Computed values

At the DFT-r2SCAN level, NdNiGe (Pnma) shows a mass density of 8.01 g/cm3, an E_hull (compound itself excluded from the hull) of 40 meV per atom and a N(E_F) of 0.84 per eV per atom. At the r²SCANh level, Mg32GeSi15 (Im-3m) shows a mass density of 2.08 g/cm3 and an E_hull (compound itself excluded from the hull) of 0 meV per atom. At the DFT-r2SCAN level, UNi2Si3 (I4/mmm) shows a magnetization M of 0.0 μB per atom. According to r²SCANh, Zn8(SO)(O2)7 (R3) has a calculated bandgap of 3.4 eV. According to a learned potential, on slabs that it relaxed and DFT didn't, CuMnO2 (C2/m) has an area-weighted surface energy of the Wulff shape (MLIP-relaxed slabs, no DFT relaxation) of 0.83 J m⁻², a percentage area of the dominant form in the equilibrium habit, from slabs optimised with a machine-learned interatomic potential and not DFT of 46 %, a flatness of the Wulff polyhedron based on surface slabs relaxed only with a machine-learned force field of 1.71, an elongation of the equilibrium crystal shape from slabs relaxed with a machine-learned potential rather than DFT of 1.516 and a Wulff particle sphericity Ψ (surface slabs relaxed by a machine-learning force field, not DFT) of 0.79. According to r²SCAN+U, the (115) surface of Fe10OF19 (Amm2) (remark: may be polar) has an E_surf of 0.7 J m⁻². According to the study of doping limits (r²SCAN, against HSE06's band edges), Ag2S3 (Fdd2) has a VBM-referenced Fermi energy at the hole-doping limit of -0.44 eV. According to DFT-HSE06, LaBi3Te6 (R3m) has a calculated bandgap of 1.1 eV.